Computed values

| formula | symmetry | system | functional | remark | result |
|---|---|---|---|---|---|
| rhombohedral BaAgF6 | R-3m | - | DFT (r2SCAN) | the magnetic order is undecided | maximum local moment m_max 0.46 μ_B; μ_0M_s 0.10 T; Fermi-level spin polarization magnitude 100 %; FM stabilisation energy against the most favourable competing order 1 meV per magnetic atom |
| orthorhombic Mn2TaWN4 | Pmmn | Vac(N)× defect | DFT (r2SCAN) | - | change in net spin moment caused by a single vacancy 0.14 μ_B |
| tetragonal Zr5Ge3O16 | I-4 | - | DFT (r2SCAN) | - | bulk modulus B 219 GPa |
| Pa3Co20B6 | Fm-3m | (111) surface | DFT (r2SCAN) | - | surface formation energy 2.03 J/m² |
| MgNiIn | F-43m | - | DFT (r2SCAN) | - | net spin moment 0.00 μ_B/atom |
| (012)-oriented orthorhombic Na4Li3Ba8AgTe8F8 surface | Pmm2 | - | r²SCAN+rVV10 | - | surface formation energy 0.48 J/m² |
| trigonal Ti2Tl2C | P-3m1 | - | r²SCAN+rVV10 | - | mean atomic volume 17.1 Å^3/atom |
| orthorhombic K2In(HF2)S2 | C222_1 | - | an optimally tuned hybrid (PBE-based) | - | tuned short-range Fock exchange fraction α 29.0 %; WF spread Ω for the orbital used to tune the hybrid 2.02 Å² |